The etch step (*Ge)GeH2Cl → *GeCl + GeH2(g) (GeH2 leaving) on H-terminated Ge(111) (one H per surface Ge atom) (A_cell = 1.25 nm²) was studied in r2SCAN+rVV10, where its length of the new Ge-Cl bond in the product equals 2.20 Å.